Calculated properties

Zr₅N₅O₂ [C2/m], neutral native N interstitial, 36-atom cell; HSE06; density of states within about 0.4 eV of the Fermi energy: 0.074 states/eV per atom
α-Rb₂Te; HISS; calculated band gap E_g: 2.8 eV [observed: Rb2Te (phase not stated): band gap 3.3 eV]
Ba4Rh2AuZn [P-6m2], (11-20) surface, 6.8 Å film; r2SCAN+rVV10; surface energy per unit area: 0.7 J m⁻²
Al₃Cu₂Ir [P4/mmm], neutral Cu vacancy, 24-atom cell, from the pure elements; r2SCAN; E_f: 0.2 eV
Ge3N4 [I41/amd], Nb substituting for Ge (4-fold site), 1 in 12; r2SCAN; substitution energy E_sub: -0.6 eV
ZrHf₃S₂Se₆ [Pm], freestanding sheet, 2 layers; HISS; calculated band gap E_g: 1.6 eV
AcAt3 [P63/m], (0001) surface, 4.9 Å film; r2SCAN+SOC (remark: doubtful: it includes the strain energy of another functional's geometry); surface energy per unit area: 0.1 J m⁻²
ZrHfS₄ [C2/c], freestanding sheet, 1 layer; rev-vdW-DF2 (remark: doubtful: it includes the strain energy of another functional's geometry); formation energy: -1.7 eV per atom
Ni₆Pt₃Co₅ [P3m1], Cu substitutional on Ni (site 6 of 6), 16.7% Cu; LDA; density of states within about 0.4 eV of the Fermi energy: 1.181 states/eV per atom; spin polarization near the Fermi level: -58.01 %; net spin magnetic moment per cell: 12.03 μ_B; maximum site-projected spin moment: 1.764 μ_B
Cu₂Yb [P6₃/mmc]; PBEsol (remark: doubtful: the average over energy may be far from the value at the Fermi level itself, and can even change the other way); density of states within about 0.4 eV of the Fermi energy: 2.861 states/eV per atom
Li₂FrAs, (010) thin film, about 14 Å thick (on the ordered crystal's own axes), with In for the outermost Li; r2SCAN; valence band maximum below the vacuum level: 4.0 eV
ReO₃ [P6/mmm], (101̄0) facet, 12.3 Å film; MACE-MPA-0 (machine-learned potential); surface energy per unit area: 1.2 J m⁻²
AcFBrI, S substituting for F in a sheet, 1 in 9; PBEsol (remark: doubtful); valence band maximum below the vacuum level: 6.2 eV
Co₅Cr [C2/m], (100) facet, 14.7 Å film; PBEsol (remark: doubtful); net magnetization: 0.8 Bohr magnetons per atom
Nb5Ir4Rh [P4/mmm], (101) surface, 8.4 Å film; r2SCAN; density of states within about 0.2 eV of the Fermi energy: 0.786 states/eV per atom
B₄PAs₂Sb [Cm]; HSE06; calculated largest spacing between adjacent energy levels near the Fermi level: 1.389 eV; calculated occupied-unoccupied gap: 1.389 eV